DFT results

Formula & Space group & Functional & Result \\
\hline
Zr2Fe2Rh2GaAl & P-4m2 & r2SCAN + spin-orbit coupling & Fe orbital magnetic moment (spin quantization axis along a) 0.049 μB; Rh orbital magnetic moment (spin quantization axis along a) 0.005 μB \\
NbMnAl2 & P4/mmm & r2SCAN + spin-orbit coupling & orbital magnetic moment of manganese with spins along c 0.021 μB; Mn orbital magnetic moment (spin quantization axis along a) 0.013 μB \\